Computed values

rev-vdW-DF2 predicts that the band of the bend of OH bonded to Si (mixed with the Si-O stretch of OH bonded to Si; motion of the slab's own bonds; one mode per cell) at the reacting site before the step O-H* + SiMe3(NMe2) → O-SiMe3* + HNMe2 on alpha-cristobalite SiO₂(101) with mixed OSiMe3/OH termination (2.4 and 2.4 groups/nm², respectively) (slab model with a cell area of 1.6 nm²) (remark: such values missed their lab check in r2SCAN+rVV10; one of several forms of this termination; less sure, as it couples to atoms that were held) has a harmonic frequency of 845 cm-1.